Be5STe4 [#119]; r2SCAN+rVV10; magnetic moment: 0.00 Bohr magnetons per atom
Pr-Os-Tl compound Pr5OsTl2 [#55]; r²SCAN (remark: 4f moments left out); magnetic moment: 0.00 Bohr magnetons per atom
magnesium gold oxide MgAu2O4 [#80]; r²SCAN; magnetic moment: 0.00 Bohr magnetons per atom
thallium nickel oxide Tl2Ni2O7 [#74]; r2SCAN+U; magnetic moment: 0.00 Bohr magnetons per atom
HfTaNbON4 [Cmc21]; r²SCAN; magnetic moment: 0.00 Bohr magnetons per atom
GeMn3N8ReZn3 [#160]; r²SCAN (remark: the magnetic order is undecided); magnetic moment: 0.25 Bohr magnetons per atom
AlITe [#61]; HSE; magnetic moment: 0.00 Bohr magnetons per atom
Sc2CF [R-3m]; GGA-PBEsol; magnetic moment: 0.00 Bohr magnetons per atom
manganese nickel arsenide MnNiAs [#62]; r²SCAN; magnetic moment: 1.33 Bohr magnetons per atom
indium gallium selenide InGa3Se4 [#156]; r2SCAN+rVV10; magnetic moment: 0.00 Bohr magnetons per atom
Au2GeNiO4 [#10]; r2SCAN+U; magnetic moment: 0.00 Bohr magnetons per atom
CuZnVO4 [R-3]; r2SCAN+U; magnetic moment: 0.00 Bohr magnetons per atom
bismuth telluride Bi2Te3 [#194]; vdW-DF-cx; magnetic moment: 0.00 Bohr magnetons per atom
La-Zn-Al compound LaZn10Al [#141]; r²SCAN; magnetic moment: 0.00 Bohr magnetons per atom
CdAl2SiP4 [I-42m]; r2SCAN+rVV10; magnetic moment: 0.00 Bohr magnetons per atom
zinc cobalt oxide ZnCo2O4 [#227]; r2SCAN+U+rVV10; magnetic moment: 0.00 Bohr magnetons per atom
vanadium nickel silicide V6NiSi [#200]; r²SCAN; magnetic moment: 0.35 Bohr magnetons per atom
platinum aluminum oxide PtAlO2 [#166]; r²SCAN; magnetic moment: 0.00 Bohr magnetons per atom
Sc-Mg-Zn compound ScMgZn2 [#225]; r²SCAN; magnetic moment: 0.00 Bohr magnetons per atom
Sc6SeS4 [C2/m]; GGA-PBEsol; magnetic moment: 0.00 Bohr magnetons per atom
NaLi2Ba3Ag2Po2Te6 [Cmm2]; r2SCAN+rVV10; magnetic moment: 0.00 Bohr magnetons per atom
magnesium cobalt boride MgCoB4 [#55]; r²SCAN; magnetic moment: 0.00 Bohr magnetons per atom
aluminum zirconium oxide Al4Zr3O12 [#125]; r²SCAN; magnetic moment: 0.00 Bohr magnetons per atom
lanthanum nickel antimonide LaNiSb [#216]; r²SCAN; magnetic moment: 0.00 Bohr magnetons per atom
LaSiTe3 [#148]; HSE; magnetic moment: 0.00 Bohr magnetons per atom
lithium platinum arsenide Li2PtAs [#216]; r²SCAN; magnetic moment: 0.00 Bohr magnetons per atom
platinum telluride PtTe [#164]; r2SCAN+D4; magnetic moment: 0.00 Bohr magnetons per atom
N2O4Ta2Ti [#136]; r²SCAN; magnetic moment: 0.00 Bohr magnetons per atom
titanium telluride TiTe3 [#11]; r2SCAN+rVV10; magnetic moment: 0.00 Bohr magnetons per atom
Ti2Tc2C3 [C2/m]; r²SCAN; magnetic moment: 0.00 Bohr magnetons per atom
Mg-Pt-Bi compound MgPtBi [#216]; r²SCAN; magnetic moment: 0.00 Bohr magnetons per atom
Ni-In-Ga compound Ni3InGa2 [#19]; GGA-PBEsol; magnetic moment: 0.00 Bohr magnetons per atom